Q: What does SevenNet-l3i5 (machine-learned potential) give for Y$_{6}$SiC$_{2}$I$_{6}$ in C2/m, monoclinic (remark: doubtful: it includes the strain energy of another functional's geometry)?
A: The ΔH$_{f}$ is -1.11 eV atom⁻¹.

Q: What does optB86b-vdW give for Li$_{2}$PtF$_{6}$ in P4$_{2}$/mnm, tetragonal (remark: doubtful: it includes the strain energy of another functional's geometry)?
A: The ΔH$_{f}$ is -2.24 eV atom⁻¹.